DFT results

| Crystal | Space group | System | Functional | Remark | Total energy with respect to the P63/m structure [meV atom⁻¹] |
|---|---|---|---|---|---|
| β-Si3N4 | P63/m | started as P63 | PBE | - | 0.00 |
| β-N4Sn3 | - | relaxed from P63 | PBEsol | - | 0.00 |
| Ge3N4 | I-43d | - | LDA | - | 50.63 |
| SiP2O7 | P21/c | - | revPBE | doubtful: it includes the strain energy of another functional's geometry | 104.2 |
| Sn3As4 | Fd-3m | - | PBE+D3(BJ) | doubtful: it includes the strain energy of another functional's geometry | -73.54 |